First-principles data

Within r2SCAN+rVV10 with HSE06 band edges, the S_Sb defect in cubic ordered AlSb0.75As0.25 in P-43m (ordered compound, μi set to the pure elements) (remark: not checked against measurements) is found to have a defect formation enthalpy with the Fermi energy at midgap of -0.85 eV and an equilibrium charge state for a mid-gap Fermi level of 1 e.